DFT results

Compound & Symmetry & Case & Functional & Remark & Result \\
\hline
ZrCo2BSi & I4mm, tetragonal & Pd_Co, 1 in 10 & PET-OMat-S (machine-learned potential) & - & ΔE_sub 0.62 eV \\
Ti3Nb2 & I4/mmm & (001) surface, 7.3 Å film & rev-vdW-DF2 & doubtful: it includes the strain energy of another functional's geometry & surface energy γ 1.89 J/m2 \\
LiCu2AgZrSe4 & P-42m & - & LAK & doubtful: it includes the strain energy of another functional's geometry & formation energy from the elements -0.85 eV atom⁻¹ \\
Ti8C4N3O & R-3m, rhombohedral & O_i (q = 0), 32-atom cell, from the pure elements & MACE-MPA-0 (machine-learned potential) & - & E_form 0.77 eV \\